Computed values

We ran HISS on the (100) face of HgTlCl₃ (space group #62) (t_film = 9.1 Å) and found that its IP is 7.69 eV.
When neutral Nb on the Ti site (NbTi) (site 2 of 4) in NbTi₃C₂N₂ (space group #6) (supercell of 32 atoms) is calculated with r²SCAN, the avg. 1NN radial relaxation around the defect (+ outward, − inward) is 0.036 Å and the displacement d_max of the most displaced host atom is 0.043 Å.
When the (10-10) face of RuMgAs (space group #189) (t_film = 5.8 Å) is calculated with HSE12, the DOS within ~0.2 eV of E_F is 0.295 states/eV per atom.
When Hf substituting for Zr (HfZr) (6-fold site) in FeZr₁₀Sb₅ (space group #5) (1 in every 20 substituted) is calculated with r²SCAN, the DOS within ~0.4 eV of E_F is 0.708 states/eV per atom, the near-E_F spin polarization is -1.64 %, the net spin magnetization integrated over the cell is 4.303 μ_B and the highest spin moment of any atom is 2.613 μ_B.
We ran r²SCAN on a neutral Mn vacancy (VMn) (next to 2 Fe and 10 Mn) in FeMn₇ (space group #225) (supercell of 32 atoms) (remark: doubtful) and found that its net spin magnetization integrated over the cell is 114 μ_B.
We ran PET-OMat-S (machine-learned potential) on ScGe₂ (scandium digermanide) (space group #63) and found that its V/N is 18.6 Å³/atom.
When Mg substituting for Ge (MgGe) in half-Heusler PtTiGe (space group #216) (1 in every 8 substituted) is calculated with PBEsol, the ΔE_sub is 1.94 eV.
We ran LDA on the (110) surface of RhNiCuZn (space group F-43m) (4.1 Å film) and found that its DOS within ~0.2 eV of E_F is 1.510 states/eV per atom, its near-E_F spin polarization is -40.73 % and its highest spin moment of any atom is 0.408 μ_B.
When the (110) face of Sn₄RhLa₂ (space group #38) (t_film = 6.5 Å) is calculated with HSE06, the IP is 3.77 eV.
When W substituting for Zr (WZr) in GaZr₂Sb₃ (space group #115) (1 in every 8 substituted) is calculated with r2SCAN+D3(BJ)-ATM+SOC, the ΔE_sub is 2.96 eV.
We ran r2SCAN+rVV10 on the (001) face of Au₂NiLa (space group #63) (t_film = 11.2 Å) and found that its DOS within ~0.2 eV of E_F is 0.422 states/eV per atom.
We ran PBEsol on Al₃Pt₄Sc (space group #166) and found that its E_f is -1.05 eV/atom.
We ran r2SCAN+rVV10 on C substituting for O (CO) (next to 2 Cu) in Sr₂CuO₃ (distrontium cuprate) (space group #71) (doped with 16.7% carbon) and found that its DOS within ~0.4 eV of E_F is 0.282 states/eV per atom.
When the (110) face of GaFe₂Ti (space group #225) (t_film = 4.1 Å) is calculated with PBEsol (remark: doubtful), the DOS within ~0.2 eV of E_F is 1.050 states/eV per atom, the near-E_F spin polarization is -62.58 % and the highest spin moment of any atom is 1.609 μ_B.
We ran PET-OMAD-S+D3(BJ) (machine-learned potential) on VCu₃SSe₃ (space group #160) and found that its polycrystalline shear modulus in the Voigt-Reuss-Hill approximation is 24.26 GPa, its E_VRH is 62.17 GPa, its single-crystal elastic constant C11 is 82.18 GPa, its single-crystal elastic constant C12 is 31.55 GPa, its single-crystal elastic constant C13 is 33.39 GPa and its single-crystal elastic constant C33 is 67.50 GPa.
When the (11-20) surface of KRhSe2 (space group R3m) (7.7 Å film) is calculated with WC, the calculated E_g^dir is 0.383 eV.
When Ru4Ir4Ni (space group I4/mmm) is calculated with r²SCAN, the V/N is 13.5 Å³/atom.
We ran HSE06 on the (100) face of CuAg₂Mg (space group #139) (t_film = 4.0 Å) and found that its calculated energy gap is 0.00 eV.
When Mg substituting for Zr in AlB2-type ZrB2 (space group P6/mmm) (1 in 8) is calculated with r²SCAN, the ΔE_sub is 3.10 eV.
We ran SevenNet-l3i5 (machine-learned potential) on Co₄Ir₃ (space group #166) and found that its E_f is 0.01 eV/atom.
When a freestanding sheet of Zr₂Se₃Te (space group #8) (1 monolayer) is calculated with TASK, the calculated energy gap is 0.60 eV.
When Cu substituting for Ir (CuIr) (site 1 of 2) in IrTa (space group #51) (1 in every 12 substituted) is calculated with r2SCAN+rVV10, the DOS within ~0.4 eV of E_F is 0.720 states/eV per atom.
We ran HSE06 on Ge3Si3C8 (space group R3m) and found that its calculated width of the largest electronic gap close to E_F is 1.471 eV and its calculated E_LUMO − E_HOMO is 1.471 eV.
When the (11-20) face of TlO₃Cl (space group #160) (t_film = 11.9 Å) is calculated with r²SCAN, the mean nearest-neighbour distance is 1.765 Å, the slab thickness between the outermost nuclei is 11.12 Å and the smallest interatomic separation is 1.482 Å.